[r²SCAN] Ru3Co3MgP4 in P-6m2: elastic constant (C11) = 355 GPa, elastic constant (C12) = 143 GPa, elastic constant (C13) = 167 GPa, elastic constant (C33) = 236 GPa, elastic constant (C44) = 102 GPa
[r2SCAN+rVV10] BeTl2Br4 in P21/m: elastic constant (C44) = 7.4 GPa, elastic constant (C55) = 8.7 GPa, elastic constant (C66) = 2.6 GPa, elastic constant (C15) = -4.6 GPa, elastic constant (C25) = 0.1 GPa, elastic constant (C35) = 3.5 GPa
[r²SCAN] ZrHf2O in Cc: elastic constant (C44) = 94.0 GPa, elastic constant (C55) = 91.6 GPa, elastic constant (C66) = 63.8 GPa, elastic constant (C15) = 11.8 GPa, elastic constant (C25) = -13.2 GPa, elastic constant (C35) = 0.5 GPa
[r²SCAN] Pd4Nb5Si4 in I4/m: elastic constant (C11) = 310 GPa, elastic constant (C12) = 112 GPa, elastic constant (C13) = 169 GPa, elastic constant (C33) = 281 GPa, elastic constant (C44) = 116 GPa, elastic constant (C66) = 83.6 GPa
[r²SCAN] RhAg4F7 in F-43m: elastic constant (C11) = 71.5 GPa, elastic constant (C12) = 63.5 GPa, elastic constant (C44) = 3.6 GPa
[r²SCAN] potassium copper phosphate (KCuPO4) in P21: elastic constant (C11) = 84.9 GPa, elastic constant (C12) = 46.9 GPa, elastic constant (C13) = 36.4 GPa, elastic constant (C22) = 108 GPa, elastic constant (C23) = 39.9 GPa, elastic constant (C33) = 66.9 GPa
[r²SCAN] VPd4Ag in Pmmm: elastic constant (C11) = 269 GPa, elastic constant (C12) = 131 GPa, elastic constant (C13) = 90.8 GPa, elastic constant (C22) = 222 GPa, elastic constant (C23) = 147 GPa, elastic constant (C33) = 251 GPa
[r²SCAN] Ir4Au2B3 in Amm2: elastic constant (C11) = 510 GPa, elastic constant (C12) = 157 GPa, elastic constant (C13) = 165 GPa, elastic constant (C22) = 466 GPa, elastic constant (C23) = 171 GPa, elastic constant (C33) = 323 GPa
[r²SCAN] Zn2AuNi6 in C2/m: elastic constant (C44) = 97.7 GPa, elastic constant (C55) = 61.1 GPa, elastic constant (C66) = 97.9 GPa, elastic constant (C15) = 29.9 GPa, elastic constant (C25) = -4.8 GPa, elastic constant (C35) = -23.5 GPa
[r²SCAN] ZrCoRhIn in F-43m: elastic constant (C11) = 232 GPa, elastic constant (C12) = 124 GPa, elastic constant (C44) = 88.8 GPa
[r²SCAN] Sn3Zr5Mg in P63/mcm: elastic constant (C11) = 184 GPa, elastic constant (C12) = 91.3 GPa, elastic constant (C13) = 47.1 GPa, elastic constant (C33) = 210 GPa, elastic constant (C44) = 36.9 GPa
[r2SCAN+U+rVV10] MoO9HS2 in P21/c: elastic constant (C46) = 6.7 GPa
[r²SCAN] Bi2Pd3 in Ibam (remark: elastically unstable): elastic constant (C11) = 125 GPa, elastic constant (C12) = 81.7 GPa, elastic constant (C13) = 69.8 GPa, elastic constant (C22) = 143 GPa, elastic constant (C23) = 85.5 GPa, elastic constant (C33) = 159 GPa
[r²SCAN] ScGe3 in Cmcm: elastic constant (C11) = 157 GPa, elastic constant (C12) = 42.2 GPa, elastic constant (C13) = 58.1 GPa, elastic constant (C22) = 152 GPa, elastic constant (C23) = 50.0 GPa, elastic constant (C33) = 170 GPa
[r²SCAN] Co5Fe2 in P-1: elastic constant (C44) = 123 GPa, elastic constant (C55) = 96.5 GPa, elastic constant (C66) = 96.6 GPa, elastic constant (C14) = 2.0 GPa, elastic constant (C15) = 0.0 GPa, elastic constant (C16) = -0.9 GPa
[r²SCAN] Nb10Ba9O30 in P-1: elastic constant (C11) = 335 GPa, elastic constant (C12) = 126 GPa, elastic constant (C13) = 104 GPa, elastic constant (C22) = 334 GPa, elastic constant (C23) = 104 GPa, elastic constant (C33) = 354 GPa
[r2SCAN+rVV10] gallium bismuthide (GaBi) in P4/nmm: elastic constant (C11) = 64.6 GPa, elastic constant (C12) = 26.8 GPa, elastic constant (C13) = 27.3 GPa, elastic constant (C33) = 27.6 GPa, elastic constant (C44) = 10.0 GPa, elastic constant (C66) = 10.8 GPa
[r²SCAN] Ti5NaSe8 in C2/m: elastic constant (C44) = 25.8 GPa, elastic constant (C55) = 32.1 GPa, elastic constant (C66) = 32.9 GPa, elastic constant (C15) = 3.7 GPa, elastic constant (C25) = -0.3 GPa, elastic constant (C35) = 5.5 GPa
[r2SCAN+rVV10] Bi3Sc4Se in Cmmm: elastic constant (C11) = 123 GPa, elastic constant (C12) = 24.1 GPa, elastic constant (C13) = 63.0 GPa, elastic constant (C22) = 162 GPa, elastic constant (C23) = 25.1 GPa, elastic constant (C33) = 120 GPa
[r²SCAN] Mo3W4V in Immm: elastic constant (C11) = 460 GPa, elastic constant (C12) = 223 GPa, elastic constant (C13) = 179 GPa, elastic constant (C22) = 458 GPa, elastic constant (C23) = 178 GPa, elastic constant (C33) = 511 GPa
[r²SCAN] Mg2SrO3 in Immm: elastic constant (C11) = 197 GPa, elastic constant (C12) = 73.5 GPa, elastic constant (C13) = 60.7 GPa, elastic constant (C22) = 245 GPa, elastic constant (C23) = 81.3 GPa, elastic constant (C33) = 244 GPa
[r2SCAN+rVV10] C3H2N2O3 in P21/c: elastic constant (C11) = 25.8 GPa, elastic constant (C12) = 16.8 GPa, elastic constant (C13) = 11.6 GPa, elastic constant (C22) = 22.8 GPa, elastic constant (C23) = 8.4 GPa, elastic constant (C33) = 91.1 GPa
[r²SCAN] BGO (bismuth germanate): elastic constant (C11) = 120 GPa, elastic constant (C12) = 25.9 GPa, elastic constant (C44) = 44.0 GPa; vs expt.: C11 = 115.8 GPa (single crystal, 298 K), C12 = 27 GPa (single crystal, 298 K), C44 = 43.6 GPa (single crystal, 298 K)
[r²SCAN] AlZn2AgLa4 in R-3m: elastic constant (C11) = 90.2 GPa, elastic constant (C12) = 33.9 GPa, elastic constant (C13) = 27.0 GPa, elastic constant (C33) = 97.3 GPa, elastic constant (C44) = 20.7 GPa, elastic constant (C14) = -9.5 GPa
[r²SCAN] IrCoZrHf in F-43m: elastic constant (C11) = 273 GPa, elastic constant (C12) = 129 GPa, elastic constant (C44) = 75.0 GPa
[r²SCAN] Zn2PdSr2 in C2/m: elastic constant (C11) = 46.4 GPa, elastic constant (C12) = 26.8 GPa, elastic constant (C13) = 22.3 GPa, elastic constant (C22) = 55.7 GPa, elastic constant (C23) = 39.2 GPa, elastic constant (C33) = 66.0 GPa
[r²SCAN] Sm-211 (CuSm2BaO5): elastic constant (C44) = 55.1 GPa, elastic constant (C55) = 76.5 GPa, elastic constant (C66) = 51.9 GPa
[r²SCAN] SnGa2Sr8 in C2/m: elastic constant (C46) = -0.2 GPa
[r²SCAN] NiCa2Si3 in Fmmm: elastic constant (C11) = 196 GPa, elastic constant (C12) = 29.1 GPa, elastic constant (C13) = 59.1 GPa, elastic constant (C22) = 105 GPa, elastic constant (C23) = 29.3 GPa, elastic constant (C33) = 197 GPa
[r²SCAN] MoNb4Ti4 in I4/mmm (remark: elastically unstable): elastic constant (C11) = 213 GPa, elastic constant (C12) = 107 GPa, elastic constant (C13) = 102 GPa, elastic constant (C33) = 236 GPa, elastic constant (C44) = 23.6 GPa, elastic constant (C66) = -5.6 GPa
[r2SCAN+U] Ba2NiIrO6 in Fm-3m: elastic constant (C11) = 226 GPa, elastic constant (C12) = 101 GPa, elastic constant (C44) = 86.8 GPa
[r²SCAN] β-YbLaS3: elastic constant (C11) = 148 GPa, elastic constant (C12) = 42.6 GPa, elastic constant (C13) = 42.1 GPa, elastic constant (C22) = 92.8 GPa, elastic constant (C23) = 66.0 GPa, elastic constant (C33) = 122 GPa